Simulation summary

With DFT-r2SCAN, we obtain for MgCu2GeTe3Se (space group Cm) (on the lattice of MgCu2SiTe3Se) (remark: without LO-TO splitting) a top zone-centre optical mode of 284 cm-1.
With PET-OMAD-S (machine-learned potential), we obtain for Sr$_{2}$AuO$_{2}$F (space group R$\bar{3}$m) (remark: without LO-TO splitting) a top zone-centre optical mode of 588 cm-1.